First-principles data

We ran harmonic transition-state theory on r2SCAN+rVV10//rev-vdW-DF2 on CH3OH* → CH3* + OH* on molybdenum(321) with a preadsorbed acac layer of 1.8 acac per nm² (1.67 nm² cell, acac: acetylacetonate) (remark: the same calculation in rev-vdW-DF2 missed its lab check on clean surfaces' barriers; the layer has a lower arrangement that the search missed; the program warned about an electronic state; any barrier to entering the layer is left out) and found that its log10 of the reactive sticking coefficient at 300 °C, neglecting site blocking by the layer is 0.0. We ran harmonic transition-state theory on r2SCAN+rVV10//rev-vdW-DF2 on the reaction RhCl(CO)2* → Rh(CO)2* + Cl* on Rh(111) precovered with 15.9 Zn per nm² (1.01 nm² cell) (remark: the same calculation in rev-vdW-DF2 missed its lab check on clean surfaces' barriers; the slab's lower magnetic state isn't used; may be too fast, as any rise to the separated fragments isn't counted) and found that its log10 of the fraction of gas-phase collisions with the surface that lead to reaction at 300 °C is 0.0. When the reaction Ir(MeCp)(cod)* → Ir(cod)* + (MeCp)* on Ir(211) precovered with 7.7 O per nm² (1.82 nm² cell, cod: 1,5-cyclooctadiene) is calculated with harmonic transition-state theory on optB88-vdW//rev-vdW-DF2 (remark: the same calculation in rev-vdW-DF2 missed its lab check on clean surfaces' barriers; may be too fast, as any rise to the separated fragments isn't counted), the log10 of the reactive sticking coefficient at 300 °C, neglecting site blocking by the layer is 0.0. When (CH3)2NNH2* → CH3N(CH2)NH2* + H* on Ru(0001) precovered with 5.9 CH3/nm² (simulation cell of 1.02 nm² in the surface plane) is calculated with harmonic transition-state theory on RPBE//rev-vdW-DF2 (remark: any barrier to entering the layer is left out; may be too fast, as any rise to the separated fragments isn't counted), the log10 of the reactive sticking coefficient at 300 °C, neglecting site blocking by the layer is -15.9. When the reaction ScCp3* → ScCp2* + (Cp)* on Al/Sc-terminated Al3Sc(111) precovered with 2.5 (Cp) per nm² (simulation cell of 2.03 nm² in the surface plane) is calculated with harmonic transition-state theory on optB88-vdW//rev-vdW-DF2 (remark: the same calculation in rev-vdW-DF2 missed its lab check on clean surfaces' barriers; any barrier to entering the layer is left out; only an estimate, as no saddle converged; may be too fast, as any rise to the separated fragments isn't counted), the log10 of the reactive sticking coefficient at 300 °C, neglecting site blocking by the layer is -1.1. We ran harmonic transition-state theory on optB88-vdW//rev-vdW-DF2 on the dissociation of adsorbed SiH3Cl into adsorbed SiH2Cl and H on the O-covered, Si-terminated Mo3Si(110) surface (17.0 O nm⁻²) (simulation cell of 1.35 nm² in the surface plane) (remark: the same calculation in rev-vdW-DF2 missed its lab check on clean surfaces' barriers; the layer has a lower arrangement that the search missed; the surface itself rearranges; counts from the reactant's rearranged layer; the top may be too high, as its layer is in a higher form than the reactant's; the search may have missed a lower arrangement of the layer; may include a further rebuilding of the surface; only an estimate, as no saddle converged) and found that its log10 of the reactive sticking coefficient at 300 °C, neglecting site blocking by the layer is -38.6. When the reaction H2* → 2 H* on Al-terminated γ-TiAl(110) precovered with 7.3 I per nm² (simulation cell of 1.37 nm² in the surface plane) is calculated with harmonic transition-state theory on RPBE//rev-vdW-DF2 (remark: the surface itself rearranges; counts from the reactant's rearranged layer; the search may have missed a lower arrangement of the layer; may include a further rebuilding of the surface; the saddle is mainly another motion than the bond's breaking), the log10 of the reactive sticking coefficient at 300 °C, neglecting site blocking by the layer is -11.0. We ran harmonic transition-state theory on r2SCAN+rVV10//rev-vdW-DF2 on the surface reaction Al(Me-amd)Cl2* ⟶ AlCl2* + Me-amd* on an Al-terminated RuAl(100) slab (Me-amd: N,N'-dimethylacetamidinate) (remark: the same calculation in rev-vdW-DF2 missed its lab check on barriers) and found that its log10 of the fraction of gas-phase collisions with the surface that lead to reaction at 300 °C is -0.3.